Calculated properties

Sr2RuTiO6 in P4/mmm by TPSS -> computed energy gap 0.00 eV
ZnTiNSb in P3m1 by DFT-PBE -> ΔEf -0.17 eV atom⁻¹
CsLaO6Ti2 in P4/mmm by SevenNet-0 (machine-learned potential) (remark: without LO-TO splitting) -> highest Γ-point phonon frequency 669 cm^-1
Si2TaZr in Pm by WC -> DOS within ~0.4 eV of EF 0.445 states/eV per atom